DFT-r2SCAN run on Cu2HfP2 (#164), at a pressure of 2 GPa finished: lowest q = 0 optical phonon frequency ν_opt (minus sign if imaginary) = 114.3 cm-1
Stillinger-Weber (force field) run on ordered Zn0.25Hg0.75S0.75Se0.25 (#160) finished: G_Hill = 24.80 GPa, E_VRH = 66.84 GPa, c11 = 109.5 GPa, c12 = 55.48 GPa, c13 = 53.56 GPa, c33 = 114.5 GPa
DFT-r2SCAN run on TiNi2Si2 (#139) (remark: without LO-TO splitting) finished: highest-frequency Γ mode without LO–TO splitting = 554 cm-1
DFT-r2SCAN run on K2PI5 (#107) finished: E_form = -0.98 eV atom⁻¹
DFT-r2SCAN run on Rb2TeO2F4 (#12) (remark: doubtful) finished: directionally averaged hole effective mass (harmonic mean) = 4.601 m_0
DFT-PBEsol run on Ca3Zn3BiSb2H3 (#146) finished: volume = 19.3 Å³/atom
DFT-PBEsol run on ScZnGaO4 (#74) finished: electron effective mass m* = 0.29 m_0
DFT-HSE06 run on Th4N4BrF3 (#107) finished: calculated Eg^dir = 4.263 eV